Relaxed structures from a DFT study of a Ge vacancy near the interface of HfO2 on Ge(001)

They can include metastable forms and reference structures, such as a clean host or a free molecule. Learned potentials proposed many of the starting structures, and made any amorphous part.

A periodic cell (Ge87H4Hf37O86, charge +2), relaxed in r2SCAN:
214
Lattice="11.3521 0 0 0 11.3521 0 -0.0988 -0.4446 27.7928" pbc="T T T"
Ge 0.35 2.495 0.49
Ge 8.182 5.543 0.528
Ge 5.902 7.954 0.513
Ge 11.127 8.789 0.484
Ge 2.661 0.14 0.585
Ge 5.155 3.267 0.642
Ge 3.337 5.02 0.648
Ge 8.817 11.284 0.719
Ge 9.852 7.047 1.694
Ge 7.107 9.8 1.73
Ge 4.238 1.42 1.922
Ge 1.488 4.134 1.94
Ge 4.227 6.919 1.943
Ge 6.967 4.12 2.04
Ge 1.33 9.963 1.964
Ge 10.123 1.411 2.083
Ge 11.332 5.648 3.172
Ge 5.702 11.262 3.194
Ge 8.521 8.443 3.264
Ge 2.817 8.47 3.256
Ge 2.821 2.721 3.442
Ge 8.54 2.786 3.359
Ge 0.057 -0.054 3.537
Ge 5.679 5.634 3.461
Ge 7.121 1.297 4.694
Ge 9.963 4.263 4.715
Ge 1.406 7.028 4.67
Ge 4.284 9.884 4.676
Ge 4.258 4.174 4.806
Ge 7.124 7.081 4.777
Ge 9.914 9.833 4.774
Ge 1.471 1.365 4.91
Ge 5.733 2.749 6.147
Ge 2.839 5.638 6.143
Ge 0.023 8.428 6.149
Ge 2.936 -0.068 6.204
Ge 8.525 -0.061 6.167
Ge 0.016 2.84 6.195
Ge 8.558 5.664 6.166
Ge 5.684 8.496 6.16
Ge 1.472 9.861 7.544
Ge 4.349 1.369 7.623
Ge 9.941 1.388 7.578
Ge 1.465 4.247 7.602
Ge 7.143 4.201 7.552
Ge 9.973 7.042 7.612
Ge 4.262 7.05 7.57
Ge 7.12 9.901 7.583
Ge 0.039 -0.08 8.96
Ge 5.76 -0.052 9.043
Ge 2.9 2.816 9.008
Ge 8.608 2.868 9.018
Ge 0.075 5.665 9.034
Ge 5.73 5.65 8.975
Ge 2.818 8.439 9.02
Ge 8.566 8.513 9.004
Ge 1.479 1.341 10.357
Ge 7.231 1.387 10.388
Ge 4.289 4.285 10.432
Ge 7.23 6.994 10.384
Ge 10.18 9.723 10.449
Ge 4.273 9.881 10.379
Ge 10.001 4.303 10.478
Ge 1.232 7.273 10.507
Ge 5.681 8.365 11.719
Ge 2.826 -0.107 11.816
Ge 8.803 0.033 11.841
Ge 0.085 2.753 11.791
Ge 5.799 2.823 11.837
Ge 2.774 5.776 11.878
Ge 8.912 6.012 11.93
Ge 7.479 4.269 12.916
Ge 7.084 10.012 12.909
Ge 4.282 1.369 13.141
Ge 1.317 9.723 13.089
Ge 1.494 4.167 13.241
Ge 4.258 7.075 13.329
Ge 10.157 1.415 13.447
Ge 6.092 5.71 14.221
Ge 5.593 -0.164 14.459
Ge 9.13 3.42 14.534
Ge 8.166 8.643 14.591
Ge 3.104 8.893 14.588
Ge 0.462 0.029 14.745
Ge 2.743 2.534 14.652
O 6.952 7.287 14.741
Ge 11.252 4.785 14.947
O 4.438 10.049 15.299
O 1.611 1.328 15.5
O 0.216 6.605 15.454
H 6.399 0.473 15.622
Ge 10.073 7.568 15.737
O 6.234 5.265 15.991
O 11.1 10.541 16.121
O 3.449 2.901 16.233
O 8.482 3.137 16.189
H 0.359 4.071 16.229
O 2.535 8.49 16.242
O 7.679 9.037 16.312
O 3.13 5.68 16.431
O 8.96 6.32 16.521
Hf 6.601 7.205 16.846
O 5 8.096 17.218
Hf 1.852 6.879 17.325
O 4.348 0.649 17.395
Hf 7.307 4.082 17.425
O 10.406 8.342 17.427
Hf 4.082 9.901 17.488
O 2.201 10.731 17.468
O 8.178 0.502 17.612
Hf 2.395 1.398 17.623
O 5.641 3.034 17.591
Hf 3.884 4.368 17.688
O 0.17 5.863 18.023
Hf 0.396 10.071 18.031
O 0.285 1.046 18.117
Hf 6.228 1.139 18.06
O 2.05 3.376 18.167
Hf 8.067 9.881 18.167
O 6.093 10.367 18.188
O 5.737 5.679 18.346
Hf 9.709 6.629 18.436
O 7.786 7.747 18.608
Hf 9.764 1.457 18.657
O 8.23 5.234 18.808
O 1.594 8.389 18.792
O 2.686 5.739 18.914
O 7.901 2.665 18.979
O 10.361 3.438 18.984
O 9.861 10.505 19.026
Hf 0.769 4.327 19.322
O 3.927 9.874 19.532
O 2.775 1.214 19.748
O 5.661 0.978 19.922
O 4.153 3.813 19.886
Hf 6.638 6.461 19.931
O 0.889 10.552 19.992
O 7.643 10.242 20.167
O 10.039 6.09 20.328
Hf 8.899 3.982 20.471
O 5.903 8.184 20.497
O 10.059 1.295 20.671
Hf 2.371 9.173 20.684
Hf 5.658 10.277 20.664
O 1.175 2.966 20.8
Hf 4.296 2.101 20.892
Hf 3.271 5.482 20.876
O 1.101 5.502 21.038
Hf 1.129 0.928 21.099
Hf 9.403 10.488 21.168
O 7.672 5.379 21.25
O 3.268 7.403 21.294
O 5.242 5.802 21.477
O 10.317 3.851 21.902
O 9.435 8.573 21.867
Hf 10.912 6.783 22.018
O 0.828 8.339 22.027
O 4.142 9.583 22.024
O 7.927 3.024 22.058
O 2.017 10.748 22.137
O 5.356 0.374 22.315
O 10.918 -0.301 22.413
O 2.976 1.688 22.367
Hf 5.077 7.789 22.417
O 8.303 0.249 22.466
O 2.908 4.418 22.547
O 5.18 3.112 22.563
Hf 0.881 3.932 22.634
O 6.684 9.277 22.712
Hf 9.563 1.928 22.839
Hf 6.625 4.499 22.78
O 0.357 1.957 23.212
O 6.699 6.748 23.319
Hf 3.616 -0.122 23.397
O 9.433 6.419 23.352
O 0.563 5.764 23.547
Hf 0.627 9.748 23.514
Hf 8.292 8.186 23.642
Hf 6.723 -0.177 23.852
Hf 3.71 3.27 24.002
O 4.546 7.495 24.327
O 2.491 9.755 24.309
O 9.522 3.399 24.43
O 10.329 8.941 24.434
O 1.675 3.655 24.646
O 9.587 0.952 24.685
O 4.79 4.744 24.741
O 7.298 4.665 24.654
O 4.993 10.474 24.706
O 3.002 1.402 24.864
O 6.998 1.579 24.86
O 8.002 9.907 24.863
Hf 9.256 5.385 25.094
O 0.381 -0.284 25.171
Hf 0.995 1.647 25.231
Hf 6.037 6.326 25.292
O 8.05 7.061 25.444
Hf 1.359 5.697 25.502
Hf 9.771 10.513 25.622
Hf 3.621 8.806 25.664
O 2.133 7.477 25.752
Hf 8.539 2.276 25.852
O 10.906 5.712 26.179
O 10.976 2.361 26.635
O 5.222 7.81 26.663
O 8.591 4.133 26.903
O 2.564 4.85 26.859
O 8.598 0.481 27.012
H 5.527 2.451 27.015
H 0.355 7.989 26.967
O 3.299 9.999 27.213
O 1.538 0.97 27.502
O 6.702 6.055 27.569
O 9.9 9.699 27.593

A periodic cell (Ge87H4Hf37O86), relaxed in r2SCAN:
214
Lattice="11.3521 0 0 0 11.3521 0 -0.0988 -0.4446 27.7928" pbc="T T T"
Ge 0.336 2.495 0.497
Ge 8.162 5.539 0.527
Ge 5.885 7.949 0.516
Ge 11.114 8.784 0.501
Ge 2.647 0.137 0.588
Ge 5.131 3.27 0.659
Ge 3.31 5.022 0.684
Ge 8.806 11.278 0.725
Ge 9.836 7.039 1.706
Ge 7.089 9.794 1.741
Ge 4.223 1.413 1.936
Ge 1.47 4.12 1.973
Ge 4.218 6.92 1.963
Ge 1.32 9.96 1.975
Ge 10.109 1.411 2.093
Ge 6.954 4.12 2.05
Ge 11.316 5.644 3.197
Ge 5.683 11.257 3.219
Ge 8.508 8.439 3.278
Ge 2.804 8.469 3.281
Ge 8.527 2.79 3.381
Ge 2.807 2.702 3.471
Ge 5.675 5.636 3.482
Ge 0.041 11.292 3.55
Ge 7.109 1.294 4.715
Ge 9.953 4.266 4.749
Ge 1.394 7.023 4.696
Ge 4.266 9.878 4.71
Ge 4.246 4.172 4.821
Ge 7.121 7.085 4.806
Ge 9.898 9.83 4.796
Ge 1.45 1.347 4.939
Ge 8.51 -0.061 6.191
Ge 5.72 2.75 6.165
Ge 0.003 2.83 6.221
Ge 2.833 5.631 6.165
Ge 8.568 5.686 6.212
Ge 0.007 8.424 6.174
Ge 5.68 8.497 6.186
Ge 2.892 -0.098 6.252
Ge 4.325 1.358 7.632
Ge 9.945 1.37 7.613
Ge 1.444 4.245 7.625
Ge 7.14 4.208 7.569
Ge 4.245 7.064 7.592
Ge 1.43 9.831 7.618
Ge 7.13 9.881 7.62
Ge 9.988 7.06 7.687
Ge 5.735 -0.057 9.044
Ge 11.308 -0.13 9.026
Ge 2.895 2.812 9.02
Ge 8.592 2.866 9.024
Ge 5.729 5.657 8.975
Ge 0.149 5.703 9.084
Ge 2.756 8.352 9.067
Ge 8.627 8.597 9.078
Ge 1.446 1.333 10.344
Ge 7.158 1.426 10.4
Ge 4.299 4.282 10.446
Ge 7.24 7.026 10.366
Ge 4.232 9.857 10.353
Ge 10.015 4.315 10.453
Ge 1.178 7.304 10.711
Ge 10.212 9.721 10.714
Ge 5.67 8.376 11.709
Ge 2.801 -0.117 11.796
Ge 8.729 0.125 11.792
Ge 0.071 2.755 11.796
Ge 5.777 2.851 11.822
Ge 2.811 5.735 11.814
Ge 8.922 6.026 11.91
Ge 7.507 4.269 12.913
Ge 7.04 10.084 12.856
Ge 4.262 1.374 13.117
Ge 1.288 9.714 13.084
Ge 1.522 4.173 13.211
Ge 4.26 7.048 13.31
Ge 10.122 1.426 13.452
Ge 6.125 5.729 14.188
Ge 5.579 -0.151 14.444
Ge 9.171 3.439 14.538
Ge 8.193 8.677 14.505
Ge 2.731 2.534 14.64
Ge 3.107 8.876 14.557
Ge 0.436 0.033 14.732
O 6.98 7.315 14.707
Ge 11.295 4.806 14.936
O 4.433 10.057 15.293
O 1.598 1.335 15.513
O 0.309 6.622 15.525
H 6.374 0.501 15.615
Ge 10.148 7.624 15.713
O 6.306 5.287 15.978
O 11.083 10.575 16.144
O 3.445 2.899 16.231
O 8.521 3.153 16.207
H 0.404 4.07 16.209
O 2.576 8.489 16.246
O 7.734 9.052 16.275
O 3.157 5.679 16.441
O 9.009 6.372 16.503
Hf 6.662 7.228 16.795
O 5.052 8.098 17.202
Hf 1.859 6.878 17.296
O 4.343 0.639 17.388
Hf 7.314 4.088 17.407
Hf 4.081 9.881 17.45
O 10.432 8.37 17.47
O 2.2 10.726 17.465
O 8.176 0.519 17.602
Hf 2.392 1.395 17.587
O 5.65 3.03 17.57
Hf 3.892 4.358 17.692
Hf 6.218 1.134 18.033
O 0.183 5.864 18.044
Hf 0.392 10.078 18.026
O 0.299 1.058 18.147
Hf 8.079 9.89 18.134
O 2.068 3.358 18.182
O 6.101 10.364 18.17
O 5.72 5.661 18.343
Hf 9.729 6.646 18.412
Hf 9.763 1.469 18.649
O 7.794 7.763 18.591
O 8.236 5.252 18.778
O 1.616 8.383 18.787
O 2.684 5.719 18.92
O 7.918 2.68 18.992
O 10.376 3.445 18.983
O 9.856 10.536 19.021
Hf 0.787 4.331 19.316
O 3.932 9.867 19.511
O 2.786 1.202 19.762
O 5.665 0.98 19.905
O 4.165 3.802 19.9
Hf 6.638 6.471 19.889
O 0.88 10.538 19.994
O 7.644 10.24 20.152
O 10.037 6.089 20.323
Hf 8.912 4.002 20.448
O 5.901 8.188 20.481
Hf 5.657 10.278 20.632
O 10.063 1.302 20.67
Hf 2.375 9.168 20.66
O 1.181 2.969 20.806
Hf 4.303 2.09 20.898
Hf 3.276 5.477 20.875
O 1.105 5.501 21.042
Hf 1.136 0.929 21.072
O 7.67 5.395 21.216
Hf 9.397 10.497 21.155
O 3.268 7.402 21.29
O 5.245 5.807 21.465
O 10.32 3.856 21.903
O 9.432 8.581 21.864
O 7.933 3.041 22.041
Hf 10.911 6.776 22.011
O 0.825 8.335 22.021
O 4.146 9.59 22.007
O 2.013 10.751 22.126
O 5.353 0.384 22.299
O 10.908 -0.298 22.413
O 2.978 1.694 22.375
Hf 5.081 7.793 22.399
O 8.295 0.262 22.452
O 5.183 3.128 22.58
Hf 0.885 3.929 22.636
O 2.911 4.426 22.558
Hf 6.637 4.512 22.745
O 6.686 9.278 22.705
Hf 9.566 1.934 22.83
O 0.35 1.964 23.228
O 9.424 6.414 23.345
O 6.693 6.749 23.308
Hf 3.611 -0.12 23.384
O 0.558 5.759 23.545
Hf 0.62 9.749 23.5
Hf 8.288 8.186 23.634
Hf 6.721 -0.176 23.838
Hf 3.709 3.276 24.017
O 4.545 7.504 24.312
O 2.484 9.759 24.298
O 9.497 3.398 24.425
O 10.327 8.94 24.431
O 7.266 4.67 24.632
O 9.577 0.948 24.676
O 1.676 3.657 24.658
O 4.99 10.477 24.692
O 4.737 4.751 24.815
O 3.002 1.402 24.867
O 6.988 1.571 24.861
O 8 9.909 24.853
Hf 9.232 5.381 25.09
O 0.375 -0.284 25.167
Hf 0.996 1.644 25.243
Hf 6.015 6.326 25.288
O 8.036 7.061 25.436
Hf 1.346 5.692 25.509
Hf 9.768 10.511 25.622
O 2.129 7.474 25.732
Hf 3.61 8.807 25.657
Hf 8.532 2.266 25.852
O 10.881 5.715 26.163
O 10.964 2.359 26.633
O 5.202 7.809 26.66
O 8.565 4.131 26.889
O 2.496 4.869 26.911
O 8.594 0.475 27.008
H 5.499 2.458 27.028
H 0.34 7.979 26.983
O 3.274 10.005 27.196
O 1.527 0.972 27.497
O 6.685 6.053 27.557
O 9.891 9.696 27.589

A periodic cell (Ge87H4Hf37O86, charge +4), relaxed in HSE06:
214
Lattice="11.3521 0 0 0 11.3521 0 -0.0988 -0.4446 27.7928" pbc="T T T"
Ge 0.376 2.49 0.494
Ge 8.194 5.556 0.534
Ge 5.911 7.968 0.512
Ge 11.137 8.808 0.498
Ge 2.681 0.135 0.594
Ge 5.166 3.284 0.672
Ge 3.344 5.038 0.652
Ge 8.829 11.29 0.725
Ge 9.866 7.053 1.703
Ge 7.116 9.81 1.738
Ge 4.249 1.426 1.935
Ge 1.502 4.139 1.944
Ge 4.245 6.932 1.953
Ge 1.348 9.98 1.988
Ge 10.136 1.426 2.087
Ge 6.984 4.142 2.062
Ge 0 5.66 3.17
Ge 5.72 11.275 3.201
Ge 2.837 8.48 3.261
Ge 8.537 8.457 3.262
Ge 2.836 2.738 3.448
Ge 8.563 2.805 3.368
Ge 0.07 -0.025 3.547
Ge 5.698 5.659 3.474
Ge 7.138 1.314 4.694
Ge 9.984 4.287 4.727
Ge 1.427 7.038 4.665
Ge 4.305 9.897 4.686
Ge 4.276 4.189 4.805
Ge 7.152 7.1 4.789
Ge 9.931 9.85 4.766
Ge 1.485 1.395 4.929
Ge 5.752 2.765 6.136
Ge 2.858 5.664 6.137
Ge 0.041 8.443 6.129
Ge 2.952 -0.053 6.208
Ge 8.555 -0.043 6.157
Ge 0.044 2.889 6.217
Ge 8.584 5.688 6.183
Ge 5.716 8.516 6.168
Ge 7.159 4.216 7.54
Ge 1.482 9.852 7.535
Ge 4.365 1.389 7.609
Ge 9.945 1.425 7.567
Ge 1.508 4.298 7.633
Ge 4.299 7.051 7.561
Ge 10.02 7.082 7.622
Ge 7.149 9.942 7.587
Ge 0.126 0.003 8.922
Ge 5.782 -0.017 9.026
Ge 2.937 2.84 8.998
Ge 8.612 2.892 9.009
Ge 5.752 5.65 8.964
Ge 2.9 8.503 9.002
Ge 8.561 8.486 9.017
Ge 0.068 5.701 9.085
Ge 9.898 10.121 10.305
Ge 1.524 1.39 10.363
Ge 7.199 1.447 10.375
Ge 4.347 4.261 10.429
Ge 7.227 6.977 10.405
Ge 4.336 9.916 10.38
Ge 9.997 4.304 10.485
Ge 1.557 7.103 10.494
Ge 5.693 8.364 11.715
Ge 2.866 -0.081 11.78
Ge 0.092 2.768 11.775
Ge 5.803 2.83 11.849
Ge 8.676 0.167 11.927
Ge 8.932 6.015 11.928
Ge 2.909 5.651 11.953
Ge 7.49 4.268 12.912
Ge 1.336 9.714 12.948
Ge 7.073 9.987 12.945
Ge 4.295 1.373 13.156
Ge 1.482 4.133 13.263
Ge 4.31 7.061 13.344
Ge 10.158 1.47 13.444
Ge 6.14 5.725 14.232
Ge 5.537 -0.217 14.458
Ge 2.703 2.473 14.642
Ge 9.124 3.447 14.557
Ge 8.186 8.657 14.628
Ge 3.049 8.816 14.558
Ge 0.39 -0.026 14.682
O 6.982 7.298 14.739
Ge 11.235 4.791 14.949
O 4.312 10.034 15.23
O 1.599 1.2 15.386
O 0.148 6.594 15.384
H 6.342 0.374 15.635
Ge 10.042 7.555 15.757
O 6.238 5.28 15.977
O 11.099 10.454 16.044
O 3.348 2.843 16.236
O 8.453 3.159 16.18
H 0.358 4.079 16.224
O 2.439 8.441 16.174
O 7.674 9.045 16.325
O 3.091 5.651 16.435
O 8.934 6.321 16.526
Hf 6.583 7.209 16.852
O 4.975 8.118 17.152
Hf 1.828 6.863 17.344
O 4.322 0.64 17.387
Hf 7.273 4.086 17.441
O 10.422 8.308 17.409
O 2.184 10.706 17.45
Hf 4.073 9.912 17.499
O 8.143 0.502 17.616
Hf 2.351 1.369 17.642
O 5.6 3.039 17.561
Hf 3.822 4.333 17.691
O 0.237 1.008 18.046
O 0.147 5.843 18.002
Hf 0.38 10.059 18.019
Hf 6.195 1.147 18.073
O 1.999 3.359 18.167
Hf 8.032 9.888 18.188
O 6.066 10.377 18.188
O 5.748 5.696 18.326
Hf 9.688 6.615 18.447
O 7.776 7.745 18.608
Hf 9.733 1.449 18.651
O 8.216 5.227 18.82
O 1.581 8.384 18.779
O 2.659 5.723 18.915
O 7.857 2.663 18.961
O 10.328 3.422 18.987
O 9.841 10.485 19.011
Hf 0.733 4.314 19.337
O 3.913 9.858 19.528
O 2.74 1.214 19.721
O 5.617 0.976 19.925
O 4.122 3.813 19.867
Hf 6.624 6.457 19.944
O 0.882 10.551 19.972
O 7.622 10.264 20.171
O 10.037 6.081 20.328
Hf 8.875 3.97 20.486
O 5.899 8.182 20.508
O 10.017 1.284 20.655
Hf 2.356 9.164 20.686
Hf 5.639 10.276 20.68
O 1.143 2.947 20.802
Hf 4.262 2.107 20.887
Hf 3.254 5.481 20.876
O 1.086 5.488 21.042
Hf 1.11 0.912 21.114
Hf 9.383 10.495 21.177
O 7.648 5.366 21.257
O 3.254 7.398 21.298
O 5.225 5.803 21.469
O 10.3 3.84 21.904
O 9.426 8.581 21.871
Hf 10.902 6.785 22.025
O 0.814 8.34 22.029
O 4.126 9.576 22.019
O 7.912 3.023 22.07
O 2.007 10.728 22.132
O 5.344 0.361 22.322
O 2.95 1.664 22.349
O 10.923 -0.285 22.39
Hf 5.064 7.786 22.422
O 8.3 0.246 22.486
O 5.163 3.099 22.536
O 2.893 4.388 22.521
Hf 0.867 3.93 22.635
O 6.67 9.28 22.72
Hf 6.597 4.499 22.796
Hf 9.544 1.936 22.853
O 0.338 1.968 23.231
O 6.686 6.748 23.316
Hf 3.605 -0.135 23.396
O 9.43 6.433 23.361
O 0.554 5.759 23.549
Hf 0.616 9.757 23.513
Hf 8.286 8.194 23.645
Hf 6.71 -0.182 23.864
Hf 3.707 3.266 23.985
O 4.548 7.503 24.338
O 2.473 9.761 24.323
O 9.502 3.397 24.446
O 10.316 8.964 24.431
O 1.685 3.663 24.644
O 9.559 0.96 24.7
O 4.817 4.744 24.666
O 7.3 4.675 24.663
O 4.974 10.469 24.708
O 3.001 1.409 24.849
O 6.972 1.579 24.879
O 7.991 9.908 24.872
Hf 9.252 5.388 25.095
O 0.362 -0.267 25.162
Hf 0.998 1.656 25.224
Hf 6.042 6.334 25.284
O 8.037 7.065 25.439
Hf 1.356 5.703 25.508
Hf 9.758 10.523 25.625
Hf 3.616 8.808 25.668
O 2.125 7.481 25.756
Hf 8.509 2.279 25.856
O 10.903 5.723 26.179
O 11.015 2.367 26.652
O 5.218 7.803 26.673
O 8.589 4.143 26.919
O 2.587 4.872 26.865
O 8.595 0.484 27.03
H 5.543 2.458 27.05
H 0.388 7.998 26.993
O 3.317 9.987 27.239
O 1.551 0.953 27.535
O 6.726 6.083 27.601
O 9.909 9.706 27.611

A periodic cell (Ge87H4Hf37O86, charge +3, net moment 1 μB), relaxed in HSE06:
214
Lattice="11.3521 0 0 0 11.3521 0 -0.0988 -0.4446 27.7928" pbc="T T T"
Ge 0.367 2.487 0.497
Ge 8.186 5.552 0.532
Ge 5.905 7.962 0.514
Ge 11.129 8.798 0.495
Ge 2.672 0.134 0.592
Ge 5.155 3.28 0.663
Ge 3.336 5.033 0.655
Ge 8.826 11.282 0.724
Ge 9.858 7.048 1.702
Ge 7.111 9.804 1.738
Ge 4.243 1.423 1.931
Ge 1.495 4.134 1.948
Ge 4.239 6.925 1.954
Ge 1.339 9.97 1.979
Ge 10.132 1.415 2.088
Ge 6.975 4.132 2.054
Ge -0.01 5.654 3.173
Ge 5.713 11.271 3.2
Ge 8.53 8.449 3.266
Ge 2.828 8.475 3.261
Ge 2.83 2.727 3.449
Ge 8.553 2.796 3.364
Ge 0.067 -0.041 3.547
Ge 5.691 5.646 3.472
Ge 7.132 1.305 4.696
Ge 9.974 4.277 4.722
Ge 1.418 7.032 4.668
Ge 4.295 9.891 4.681
Ge 4.269 4.18 4.808
Ge 7.141 7.091 4.787
Ge 9.924 9.84 4.773
Ge 1.48 1.378 4.924
Ge 5.744 2.756 6.143
Ge 2.851 5.652 6.14
Ge 0.035 8.435 6.141
Ge 2.947 -0.062 6.211
Ge 8.543 -0.051 6.165
Ge 0.03 2.864 6.203
Ge 8.575 5.677 6.179
Ge 5.703 8.509 6.163
Ge 7.153 4.208 7.547
Ge 1.477 9.855 7.545
Ge 4.36 1.378 7.619
Ge 9.948 1.408 7.573
Ge 1.489 4.269 7.613
Ge 4.286 7.052 7.563
Ge 10.001 7.065 7.623
Ge 7.138 9.919 7.587
Ge 0.084 -0.032 8.94
Ge 5.775 -0.035 9.036
Ge 2.92 2.829 9.002
Ge 8.611 2.879 9.013
Ge 5.744 5.65 8.968
Ge 2.87 8.474 9.012
Ge 8.562 8.499 9.014
Ge 0.069 5.671 9.056
Ge 1.505 1.366 10.358
Ge 7.215 1.421 10.384
Ge 4.323 4.271 10.429
Ge 7.233 6.981 10.396
Ge 4.31 9.9 10.384
Ge 10.034 9.938 10.399
Ge 9.996 4.301 10.483
Ge 1.431 7.151 10.495
Ge 5.692 8.363 11.716
Ge 2.851 -0.088 11.798
Ge 0.088 2.759 11.779
Ge 5.802 2.83 11.841
Ge 8.731 0.115 11.889
Ge 2.859 5.7 11.924
Ge 8.932 6.018 11.931
Ge 7.486 4.275 12.906
Ge 7.079 10.002 12.928
Ge 1.32 9.726 13.007
Ge 4.291 1.378 13.151
Ge 1.485 4.144 13.249
Ge 4.291 7.071 13.338
Ge 10.153 1.451 13.446
Ge 6.125 5.726 14.225
Ge 5.558 -0.194 14.456
Ge 9.121 3.44 14.541
Ge 2.717 2.501 14.647
Ge 8.177 8.658 14.616
Ge 3.068 8.852 14.572
Ge 0.419 0.004 14.71
O 6.973 7.299 14.741
Ge 11.235 4.79 14.937
O 4.361 10.044 15.257
O 1.602 1.259 15.437
O 0.158 6.596 15.4
H 6.368 0.413 15.627
Ge 10.046 7.558 15.748
O 6.237 5.281 15.979
O 11.099 10.499 16.078
O 3.384 2.872 16.236
O 8.46 3.159 16.178
H 0.351 4.081 16.217
O 2.484 8.462 16.205
O 7.68 9.045 16.323
O 3.103 5.667 16.439
O 8.937 6.326 16.528
Hf 6.592 7.212 16.847
O 4.992 8.119 17.182
Hf 1.835 6.874 17.34
O 4.329 0.649 17.39
Hf 7.287 4.093 17.431
O 10.426 8.315 17.406
Hf 4.075 9.913 17.49
O 2.189 10.72 17.457
O 8.152 0.507 17.619
Hf 2.363 1.384 17.628
O 5.617 3.045 17.57
Hf 3.842 4.349 17.69
O 0.155 5.85 18.009
Hf 0.384 10.07 18.021
O 0.252 1.026 18.078
Hf 6.202 1.152 18.068
O 2.018 3.368 18.168
Hf 8.039 9.892 18.182
O 6.072 10.383 18.192
O 5.75 5.696 18.331
Hf 9.697 6.624 18.442
O 7.784 7.751 18.61
Hf 9.741 1.457 18.653
O 8.223 5.234 18.817
O 1.582 8.389 18.784
O 2.666 5.732 18.916
O 7.873 2.671 18.965
O 10.338 3.431 18.988
O 9.845 10.491 19.015
Hf 0.746 4.319 19.331
O 3.917 9.865 19.527
O 2.751 1.219 19.73
O 5.628 0.985 19.924
O 4.13 3.82 19.873
Hf 6.631 6.465 19.937
O 0.886 10.553 19.977
O 7.627 10.266 20.171
O 10.038 6.093 20.328
Hf 8.882 3.978 20.48
O 5.904 8.189 20.506
O 10.02 1.292 20.658
Hf 2.361 9.17 20.681
Hf 5.642 10.283 20.67
O 1.149 2.955 20.801
Hf 4.269 2.111 20.887
Hf 3.259 5.487 20.876
O 1.09 5.493 21.039
Hf 1.12 0.919 21.103
Hf 9.386 10.5 21.175
O 7.653 5.373 21.251
O 3.259 7.405 21.3
O 5.231 5.81 21.468
O 10.303 3.846 21.905
O 9.429 8.586 21.872
Hf 10.905 6.789 22.024
O 0.818 8.344 22.028
O 4.133 9.584 22.017
O 7.916 3.031 22.066
O 2.012 10.737 22.131
O 5.348 0.369 22.32
O 10.924 -0.282 22.391
O 2.958 1.674 22.354
Hf 5.07 7.794 22.419
O 8.302 0.252 22.484
O 5.167 3.108 22.542
O 2.897 4.398 22.525
Hf 0.871 3.934 22.633
O 6.676 9.283 22.722
Hf 6.603 4.506 22.788
Hf 9.548 1.941 22.851
O 0.34 1.972 23.231
O 6.689 6.753 23.314
Hf 3.609 -0.128 23.394
O 9.433 6.434 23.36
O 0.559 5.763 23.545
Hf 0.62 9.762 23.509
Hf 8.289 8.196 23.645
Hf 6.715 -0.178 23.861
Hf 3.707 3.272 23.988
O 4.553 7.51 24.334
O 2.478 9.764 24.316
O 9.501 3.399 24.444
O 10.322 8.964 24.429
O 1.685 3.666 24.644
O 9.569 0.961 24.698
O 4.806 4.749 24.685
O 7.295 4.681 24.656
O 4.979 10.477 24.707
O 3.001 1.413 24.851
O 6.983 1.578 24.879
O 7.997 9.911 24.869
Hf 9.248 5.389 25.095
O 0.369 -0.267 25.162
Hf 0.997 1.657 25.227
Hf 6.039 6.336 25.285
O 8.038 7.068 25.438
Hf 1.357 5.704 25.506
Hf 9.764 10.523 25.625
O 2.128 7.481 25.747
Hf 3.616 8.811 25.666
Hf 8.521 2.275 25.861
O 10.901 5.722 26.172
O 11.004 2.364 26.651
O 5.212 7.803 26.673
O 8.586 4.143 26.912
O 2.573 4.873 26.87
O 8.598 0.48 27.027
H 5.528 2.459 27.037
H 0.374 7.987 26.989
O 3.308 9.992 27.229
O 1.544 0.955 27.528
O 6.72 6.079 27.591
O 9.904 9.7 27.604
